{"formula": "oxygen interstitial near the heterointerface of an amorphous HfO2 film on amorphous In2O3", "case": "depth 2.4 Å in a-HfO2 from interface 1, q = +2: 1 Hf and 2 O neighbours, q = -2: 2 Hf and 2 In neighbours", "xc": "hybrid DFT (HSE06)", "remark": "one site in one model; one charge is only metastable; the defect moves or rebonds away from this site; this method missed its lab check; includes rebonding", "vertical charge transition level above the VBM of amorphous In2O3 (charge -1 → 0) [eV]": -0.01, "lattice relaxation energy following the vertical -1 → 0 transition [eV]": 2.06, "configuration coordinate displacement ΔQ for the 0/-1 transition [amu^½ Å]": 15.6}